First-principles data

## amorphous Al2O3 on amorphous InGa3Zn2O8, added S atom (bonded to 2 Al at 2.26 to 2.28 Å, 1 Ga at 2.47 Å and 1 In at 2.87 Å; 0.6 Å into the amorphous Al2O3 from the interface) at an O vacancy with added S (charge 0; 0.6 Å into the amorphous Al2O3 from the interface) in a stack
HSE06 ΔSCF results
remark: atoms' shifts narrowly missed their lab check; one small model of the interface; includes a wider rearrangement of the stack
core-level S 2p3/2 binding energy (on a scale that puts the mean O 1s line of the amorphous Al2O3 at 531 eV, calibrated to one measured line of each element): 161.66 eV

## gaseous Co(iPr-amd)2, name: bis(N,N'-diisopropylacetamidinato)cobalt
ωB97X-D3(BJ) results
zero-point vibrational energy: 13.351 eV

## bare monoclinic HfO2(001), surface Hf atom (bonded to 4 O, and to O of the adsorbate; 0.9 Å below the adsorbate-free surface's top heavy atom) beside reacted Si(OEt)4 (split into C6H15O3Si (on Hf and O) and C2H5O (on Hf)), coverage 0.95 per nm²
PBEsol ΔSCF on r²SCAN+rVV10 geometries results
remark: its lab check passed, but had no case like this; the surface is metastable, as it has a lower form; its calibration, in a metal, may not carry over; other products may be lower; less sure for a transition metal in a compound
Hf 4f7/2 binding energy (referenced to the vacuum level of the adsorbate-free surface, calibrated to one measured line): 21.97 eV

## wz-MgO with 8 Be in place of Mg in 16 formula units, most stable arrangement identified, cell fully relaxed at 0 GPa
HSE06 on r²SCAN+rVV10 geometries results
remark: not checked against measurements; the rock-salt cell is probably only metastable; the rock-salt cell is far from its ideal form; the wurtzite cell's phonons weren't tested
ΔE vs. the rock-salt structure: -129.8 meV per formula unit

## amorphous Ga-Zn mixed oxide with a molar Ga-to-Zn ratio of 2:1, O atom (bonded to 2 Ga and 1 Zn at 1.87 to 1.96 Å), defect-free, melt-quenched sample 6
r²SCAN results
remark: such values missed their lab check; a learned potential made the glass
¹⁷O quadrupole coupling constant (C_Q): 5.28 MHz
η_Q: 0.41

## hexagonal Ta5N6 (No. 193), oxygen trapped by the tantalum vacancy, lowest-energy Ta site, O coordinated by 2 Ta and 4 N, vacancy formation energy included, O referenced to O2 gas and Ta to the pure element
r²SCAN results
remark: not checked against measurements; the real crystal is probably full of vacancies, unlike this ideal one; a site further from the vacancy may bind it more
solution energy without ZPE correction: 0.64 eV
ZPE-corrected solution energy: 0.69 eV

## V2N (P-31m), Au migration by the vacancy mechanism, on V's site, paired with a vacancy of V
PBEsol on r²SCAN geometries results
remark: not checked against measurements; the host rearranges differently round the pair and the lone vacancy
impurity–vacancy binding energy (positive if attractive): 1.02 eV

## Si dangling bond back-bonded to three O atoms near the interface of SiO2 on Si0.75Ge0.25(110) strained to Si, 4.3 Å into the amorphous SiO2 from interface 2, total charge 0, reaction: Si-H + HCl → Si-Cl + H2
HISS results
remark: one path at one site in one model; an end point may not be fully relaxed; not checked against measurements
transition-state energy E_TS referenced to the isolated neutral passivated dangling bond and HCl(g): 2.31 eV
product-state energy referenced to the isolated neutral passivated defect and gaseous HCl: -0.36 eV
E(separated products) − E(separated reactants): -0.48 eV

## bond-breaking step that turns adsorbed CH3CHCHC into adsorbed CH3CCHC plus hydrogen adatom on Al/Ru-terminated RuAl(110)
optB88-vdW//rev-vdW-DF2 results
remark: not checked against measurements
reaction energy for separately adsorbed reactants and products: 0.12 eV

## amorphous In-Ga mixed oxide with a molar In-to-Ga ratio of 1:2, O atom (bonded to 2 In and 1 Ga; 1.65 Å from the defect) at interstitial H (charge +1; as a hydroxyl; nearest metals Ga at 2.3 Å, Ga at 2.4 Å, In at 2.5 Å, Ga at 3.0 Å and In at 3.0 Å)
r²SCAN results
remark: such values missed their lab check; a learned potential made the glass
¹⁷O quadrupole coupling constant (C_Q): -3.67 MHz
η_Q: 0.65

## wet chemical oxidation of the In-Sb bond in InSb (cluster model InCl2(H2O)-SbH2) by aqueous Br2, 3 additional explicit water molecules, 1 M etchant, stepwise oxidation
ωB97M-V/SMD//B3LYP-D4 results
remark: this method missed its lab check; rough, as its top isn't a saddle; the metal has fewer neighbors than in many solids, so may react far more easily than its film; the metal may hold too few waters; ωB97M-V's barriers on metals are below measured ones
gas-phase ΔE_el part of the activation Gibbs energy at 25 °C: -110.2 kJ mol⁻¹
continuum solvation contribution to ΔG‡ at 25 °C: 61.3 kJ mol⁻¹
ZPE part of the Gibbs barrier (25 °C): 8.3 kJ mol⁻¹
thermal enthalpy correction to ΔG‡ (excluding ZPE) at 25 °C: 0.2 kJ mol⁻¹
−TΔ‡S (25 °C): 59.1 kJ mol⁻¹

## reaction Al(N(CH3)2)Cl* → AlCl* + N(CH3)2* on Al/Cu-terminated η2-CuAl(001) (axes b < c < a)
harmonic transition-state theory on rev-vdW-DF2 results
remark: this method missed its lab check on barriers
base-10 logarithm of the forward reaction rate constant in s⁻¹ at 200 °C: 1.0
base-10 logarithm of the forward reaction rate constant in s⁻¹ at 300 °C: 3.3
base-10 logarithm of the forward reaction rate constant in s⁻¹ at 400 °C: 4.9
log₁₀(k_−1/s⁻¹), reverse step, per site with θ = 1 for each reacting adsorbate, T = 300 °C: 8.1